Computed values

hexagonal SnFe2La [#194] / MACE-MPA-0 (machine-learned potential) / bulk modulus B 69 GPa